Calculated properties

Compound  Case  Functional  Cl-H distance at its nearest contact with the surface (before the kick) [Å]
α-cristobalite SiO2(101) with 4.9 single silanols per nm², then modified (added HCl: 1.2 per nm²)  recoil ejection of Cl from the surface, kick along the outward normal to the Cl atom, which has no covalent bonds to the surface and is outermost, 1.63 nm² cell at 0 K  r²SCAN  1.74
β-Si3N4(0001) with 6.0 NH2 and 6.0 NH per nm², then modified (added HCl: 0.7 per nm²)  recoil ejection of Cl from the surface, kick along the outward normal to the Cl atom, which has no covalent bonds to the surface and is outermost, 1.50 nm² cell at 0 K  r²SCAN  1.92